{"compound": "H-covered 3C-SiC(001)-2×1", "system": "reaction SiH4(g) + H* → SiH3* + H2(g) (exchange with a surface group; the molecule's Si atom gives one of its own H atoms to the leaving group, and takes the surface's) at a surface Si atom, 1.52 nm² cell", "method": "rev-vdW-DF2//r2SCAN+rVV10", "remark": "not checked against measurements", "E_ads of the unreacted molecule (negative = bound) [eV]": -0.17, "ΔE_rxn from the separated reactants to the separated products [eV]": 0.06, "reaction energy excluding product desorption (separated reactants to adsorbed products) [eV]": 0.04, "energy required to desorb the gaseous product [eV]": 0.02}
{"compound": "a shorted capacitor of polar (Pca21) Hf0.5Zr0.5O2 (001) between N-ended TiN(111) electrodes", "system": "8 cation planes thick, ordered alloy, rock-salt TiN strained to fit the film, abrupt single-domain model, polarization counted from cubic fluorite, with 1/2 O added and 1/2 H added for each outermost cation at its top interface", "method": "TASK on r2SCAN+rVV10 geometries", "remark": "not checked against measurements; an electrode reconstructed; such voltages were far off in lab checks, mostly with the wrong sign", "built-in potential at zero displacement field (top minus bottom electron barrier) [V]": -0.38}
{"compound": "zinc-blende GaAs", "space_group": "F-43m", "system": "interstitial As, net spin 0 μB at charge +1 and 1 μB at charge 0, in a metastable form at charge 0", "method": "HSE06 + one-dimensional multiphonon theory", "remark": "one vibration describes it poorly; other routes probably dominate; such values missed their lab check badly, and real capture can be far faster", "direct multiphonon electron capture cross-section at room temperature, charge state +1 [cm²]": 2.4e-17, "direct multiphonon electron capture cross-section at 150 K, charge state +1 [cm²]": 7.2e-20, "direct multiphonon electron capture cross-section at 450 K, charge state +1 [cm²]": 1.3e-16, "direct multiphonon rate coefficient for electron capture at room temperature into the defect with initial charge q = +1 [cm³/s]": 1.1e-09, "E_a of the electron capture cross section around 300 K, defect initially in charge state +1 [eV]": 0.14}
{"compound": "CdTe (F-43m) with I on 3.12% of the Te sites (4.5×10²⁰ cm⁻³)", "system": "periodic array of neutral dopants, at the undoped r2SCAN+rVV10 lattice", "method": "DFT-r2SCAN", "remark": "the same calculation in HSE06 missed its lab check", "optical effective mass change with SOC relative to the value without SOC (undoped host, rigid bands, equal electron count) [%]": 0.0}
{"compound": "monolayer PtS2 on a polar monolayer of α-In2Se3-type Ga2Te3", "system": "2×2 on √3×√3 cells, rotated by 30°, the polar layer strained to fit, the polar layer's dipole away from PtS2, which lies on its sixfold side", "method": "HSE06 on r2SCAN+rVV10 geometries", "remark": "not checked against measurements", "calculated bandgap [eV]": 0.68}
{"compound": "the gas-phase protolysis InCp + HI → InI + CpH", "method": "ωB97X-D3(BJ)", "ΔS_r(T = 298 K, P = 1 bar) [J/(mol K)]": 21.9, "ΔZPVE from reactants to products [kJ mol⁻¹]": 13.2}
{"compound": "amorphous In-Ga-Zn-O (In:Ga:Zn = 1:4:1)", "system": "O atom (bonded to 3 In and 1 Ga; 2.65 Å from the defect) at an O vacancy holding one H (charge -1; as H on metal; the missing O was bonded to 2 Ga; nearest metals Ga at 1.9 Å, Ga at 2.3 Å, Zn at 2.6 Å, Ga at 2.9 Å and Zn at 3.0 Å)", "method": "DFT-r2SCAN", "remark": "not checked against measurements; a learned potential made the glass; metals trap two of the electrons, and in HSE06 such forms are almost never as stable as charge +1; without the cell's charged background, about 0.2 eV higher per unit of positive charge; with the core hole its sign may differ", "O 1s binding energy shift in the initial-state approximation, relative to the O mean in the pristine film [eV]": -0.06, "initial-state oxygen 1s core-electron binding energy minus that of the same atom without the defect [eV]": 0.01}
{"compound": "interstitial H atom close to the interface of amorphous Al₂O₃ with single-layer WSe₂", "system": "0.4 Å into the monolayer WSe2 from interface 2, bonded to 1 O at charge +1, bonded to 1 Al at charge -1, Fermi level at the VBM of monolayer WSe2, against H2 molecules", "method": "r2SCAN+rVV10", "remark": "one site in one model; includes a wider rearrangement of the stack; not converged with the cell's size; its depth differs with its charge; not checked against measurements", "formation energy, charge state +1 [eV]": -0.27}
{"compound": "shorted FeCAP made of (001)-oriented Pca21 HfO₂ and Pt(110) electrodes", "system": "8 cation layers thick, fcc Pt strained to match the film, abrupt interfaces, single domain, polarization referenced to cubic fluorite", "method": "r2SCAN+rVV10", "remark": "not checked against measurements", "lower principal misfit strain in the electrode fitted to the film (+ tensile, − compressive) [%]": -6.2, "max. principal electrode strain for lattice matching to the film (tensile > 0) [%]": -4.5}
{"compound": "monoclinic (P21/c) HfO2 with Sr on 6.25% of the cation sites and Ta on 12.5% of the cation sites", "system": "stress-free, one quasi-random Hf26Ta4Sr2O64 cell", "method": "HSE06 on r2SCAN+rVV10 geometries", "remark": "not checked against measurements", "calculated bandgap (counting any defect levels) [eV]": 5.16}
{"compound": "non-crystalline In-Zn oxide of metal composition In:Zn = 1:2", "system": "In atom (bonded to 4 O and 2 H; to 4 O without the defect; 1.82 Å from the defect) at an O vacancy holding two H (charge 0; as two H on metals; the missing O was bonded to 1 In and 3 Zn; nearest metals Zn at 1.8 Å, In at 1.8 Å, Zn at 2.2 Å, Zn at 2.7 Å and In at 3.2 Å)", "method": "HSE06 on r2SCAN geometries", "remark": "such values missed their lab check, which had only other elements; a learned potential made the glass; the sign means little, as η is near 1", "¹¹⁵In quadrupole coupling C_Q (eQV_zz/h) [MHz]": 200}
{"compound": "α-Al2O3", "space_group": "R-3c", "system": "C migration by the interstitial mechanism, path: the lowest for long-range travel, charge +4", "method": "DFT-r2SCAN", "remark": "depends on the cell's size; a rival form or path lies close; not checked against measurements", "diffusion barrier at -1.5% volume change under isotropic (hydrostatic) strain [eV]": 3.729, "diffusion barrier at +1.5% volume change under isotropic (hydrostatic) strain [eV]": 3.536, "diffusion barrier at -2% equibiaxial strain in the (001) plane [eV]": 4.211, "diffusion barrier at +2% equibiaxial strain in the (001) plane [eV]": 3.000, "E_m under [100] uniaxial stress at -1% strain (most favourable orientation) [eV]": 3.625, "E_m under [100] uniaxial stress at +1% strain (most favourable orientation) [eV]": 3.431}